Crystal; Symmetry; Case; Method; Remark; Result
MgInP2C2; Pmm2, #25; on the lattice of MgInB2C2; PBEsol; -; DOS near EF (about ±0.2 eV) 0.420 states/eV per atom
gamma-TiH; P42/mmc, #131; -2.4% biaxial strain in the (001) plane; TPSS; doubtful: the k-mesh, or the interpolation on it, may be too coarse; DOS near EF (about ±0.2 eV) 0.542 states/eV per atom
V2SSe3; P3m1, #156; on the lattice of W2SSe3; PBE+D3(BJ); -; "DOS near EF (about ±0.2 eV) 0.369 states/eV per atom; degree of spin polarisation around EF -17.95 %; largest single-site spin moment (m_max) 0.832 μB"
RhCo; R-3m, #166; at 3 GPa; LDA; -; "DOS near EF (about ±0.2 eV) 1.550 states/eV per atom; Fermi velocity averaged over the Fermi surface 3.851 10⁵ m/s; degree of spin polarisation around EF 0.05 %; largest single-site spin moment (m_max) 1.143 μB"
fluorite-type CoSi2; -; -0.5% biaxial strain in the (111) plane; rSCAN; -; "DOS near EF (about ±0.2 eV) 0.319 states/eV per atom; Fermi velocity averaged over the Fermi surface 8.018 10⁵ m/s"
Pb2TiCrO6; P4/mmm, #123; -; LDA; -; "DOS near EF (about ±0.2 eV) 0.302 states/eV per atom; degree of spin polarisation around EF 91.01 %; largest single-site spin moment (m_max) 1.743 μB"
HfZrTiN3; I4mm, #107; -; LDA; -; DOS near EF (about ±0.2 eV) 0.339 states/eV per atom
Ag6NAs; P-6m2, #187; -; PBE; -; DOS near EF (about ±0.2 eV) 0.379 states/eV per atom
epsilon-ZrH2; I4/mmm, #139; -; PBE; -; "DOS near EF (about ±0.2 eV) 0.204 states/eV per atom; Fermi velocity averaged over the Fermi surface 4.410 10⁵ m/s"
Cr6Cu2CN; Fm-3m, #225; +3.6% biaxial strain in the (111) plane; r²SCAN; -; "DOS near EF (about ±0.2 eV) 1.251 states/eV per atom; energy relative to the unstrained structure 24.79 meV/atom; mean in-plane stress σ∥ (positive = tensile) 10.22 GPa"
Co2SiGe; P4/mmm; -; r²SCAN; -; "DOS near EF (about ±0.2 eV) 0.208 states/eV per atom; Fermi velocity averaged over the Fermi surface 7.227 10⁵ m/s; degree of spin polarisation around EF 20.96 %; largest single-site spin moment (m_max) 0.971 μB"
Li; Fm-3m, #225; +1% biaxial strain in the (111) plane; PBE; -; "DOS near EF (about ±0.2 eV) 0.482 states/eV per atom; Fermi velocity averaged over the Fermi surface 8.366 10⁵ m/s; energy relative to the unstrained structure 0.528 meV/atom; mean in-plane stress σ∥ (positive = tensile) 0.354 GPa"
SiC; Pmm2, #25; +2.4% biaxial strain in the (010) plane, other dimensions held; PBE; -; "DOS near EF (about ±0.2 eV) 0.148 states/eV per atom; mean in-plane stress σ∥ (positive = tensile) 9.071 GPa"
Pt4GeV; P-6m2, #187; +1.2% biaxial strain in the (0001) plane; PBEsol; -; "DOS near EF (about ±0.2 eV) 0.891 states/eV per atom; degree of spin polarisation around EF 31.58 %; largest single-site spin moment (m_max) 1.053 μB; energy relative to the unstrained structure 5.087 meV/atom; mean in-plane stress σ∥ (positive = tensile) 4.800 GPa"
PtPdSi; I-4m2, #119; -; PBE; -; "DOS near EF (about ±0.2 eV) 0.444 states/eV per atom; Fermi velocity averaged over the Fermi surface 6.707 10⁵ m/s"
RbHg4As3; P4/mmm; -; PBE+D3(BJ); -; DOS near EF (about ±0.2 eV) 0.374 states/eV per atom